Simulation summary

cubic aluminum arsenide, Zn interstitial defect, with the pure elements as reservoirs by r2SCAN with HSE06 band edges (remark: a lower state may be missing; not checked against measurements) -> formation energy with Fermi level in mid gap 2.14 eV, most stable charge with Fermi level in mid gap 2 e